NiCo4RhPt2 (space group P4/mmm) by r2SCAN -> compression modulus 213 GPa
Pt9FeMn2 (space group P-3m1) by r²SCAN+rVV10 -> formation energy -0.5 eV atom⁻¹
Au3Co2Ti3 (space group P-62m), +3.38% shear strain between [11-20] and [0001] by EAM (force field) -> strain energy per atom 2.581 meV per atom, shear stress component 1.505 GPa
Pt3PdCo4 (space group Cm) by EAM (force field) -> atomic volume 13 A^3/atom
FeIr3Ga2 (space group P4/mmm), +2% biaxial strain in the (110) plane, other dimensions held by PBEsol (remark: doubtful) -> strain energy per atom 17.74 meV per atom
Zn3HgSe3Te (space group Imm2) by r2SCAN -> hole conductivity effective mass (directional harmonic mean) 0.204 m_e
Cd4MgSe5 (space group I-4) by r2SCAN -> atomic volume 28 A^3/atom
ordered Mg0.5Hg0.5S (space group P21/m) by rev-vdW-DF2 -> electron band mass 0.20 m_e
RbZn4As3 (space group P4/mmm), +0.5% biaxial strain in the (001) plane by MACE-MPA-0 (machine-learned potential) -> strain energy per atom 0.237 meV per atom, half-trace of the in-plane stress tensor (compression negative) 0.318 GPa
Mn2Fe5Pt3 (space group P2/m) by PBEsol (remark: doubtful) -> magnetization M 0.9 μ_B/atom
GeC (space group P3m1), at 6 GPa by LMBJ -> computed bandgap energy 2.7 eV
Ni3VSe4 (space group Imm2) by r2SCAN (remark: doubtful: the cells may be in different spin or electronic states, so their differences needn't come from the stated change) -> N(E) within ~0.4 eV of EF 0.707 states/eV per atom, ΔE vs. P-43m order 49.86 meV per atom
PdMnLaSb2 (space group P4/nmm) by r2SCAN -> ρ 7.580 g/cc, average distance from each atom to its closest neighbor 2.799 Å, cell length a 4.886 Å, c lattice constant 9.982 Å, mean distance between the manganese site and the 5 closest atoms 2.664 Å
In8CoLa2 (space group P4/mmm) by r2SCAN -> ρ 7.659 g/cc, average distance from each atom to its closest neighbor 3.048 Å, cell length a 4.677 Å, c lattice constant 12.44 Å, mean distance between the lanthanum site and the 12 closest atoms 3.336 Å
SnMnInTlI6 (space group R3) by LAK -> hole conductivity effective mass (directional harmonic mean) 0.547 m_e, largest local spin magnetic moment μ_spin 4.470 μB
Hg5SSeTe3 (space group R3m) by SOGGA -> computed bandgap energy 0.0 eV
InLi6Ba2 (space group P-3m1) by r2SCAN (remark: doubtful: the k-mesh, or the interpolation on it, may be too coarse) -> N(E) within ~0.2 eV of EF 0.551 states/eV per atom
C6H3F3 (space group C2/c), at 6 GPa by SevenNet-l3i5+D3(BJ) (machine-learned potential) (remark: doubtful: it relaxed to a cell whose proportions differ from the given one's by over 8%; without LO-TO splitting) -> maximum zone-center phonon frequency (no LO-TO splitting) 3316 1/cm
ordered Ga0.5Al0.5As (space group P-4m2) by r2SCAN -> hole conductivity effective mass (directional harmonic mean) 0.197 m_e
HfCuF6 (space group R-3) by r2SCAN -> N(E) within ~0.2 eV of EF 0.549 states/eV per atom, spin polarization near the Fermi level -100 %, largest local spin magnetic moment μ_spin 0.821 μB
TaCuLi2S4 (space group Pc) by r2SCAN -> atomic volume 21 A^3/atom
VNiO4 (space group P2/c), at 4.5 GPa by r2SCAN -> cell length a 4.273 Å, unit cell dimension b 5.337 Å, c lattice constant 4.769 Å, ρ 5.303 g/cc, average distance from each atom to its closest neighbor 1.819 Å, minimum distance from O to its nearest neighbors 1.776 Å
Mo2Ta4ZrHfC6 (space group Pm) by HSE06 -> formation energy -0.6 eV atom⁻¹
Li3SbO4 (space group I4/mmm) by HSE06 -> electron band mass 0.60 m_e